Calculated properties

Q: What does HSE12s give for the (100) face of W7Mo5 (C2/m, #12) (d_slab = 6.7 Å)?
A: The theoretical band gap is 0.0 eV.